| Formula | Space group | Method | Lattice parameter a [Å] | Lattice parameter c [Å] |
|---|---|---|---|---|
| MnFeGe | P31m, No. 157 | DFT-r2SCAN | 6.553 | 3.172 |